transition-state theory on HSE06-D3(BJ)//r2SCAN+rVV10 (no better than guessing on published processes) gives the initial uptake of Si2H6 with no inhibitor on bare Si(100)-p(2x2) slab with buckled dimers compared with an amorphous SiO₂ slab terminated by 4.1 OH per nm² (precursor at 10 Pa) (remark: r2SCAN+rVV10 missed its lab check on sticking probabilities; first steps on ideal surfaces, not a film's selectivity; one patch of a glass that a learned potential made; the slab has a lower form; this approach missed its lab check on selectivity) a log₁₀ of the uptake rate on bare Si relative to that on SiO₂ (T = 400 °C) of 11.3.